Within PBE+D3(BJ), a neutral native Se interstitial (Seᵢ) in CdI2-type PtSe₂ (27-site supercell, μ_Pt at the Pt-rich limit) is found to have a formation enthalpy of 3.7 eV.

Within DFT-LDA, a substitutional P atom (P_Ge) in diamond-cubic Ge (substitution level 1/32) is found to have an electronic DOS in a window of about ±0.4 eV centered on the Fermi energy of 0.121 states/eV per atom.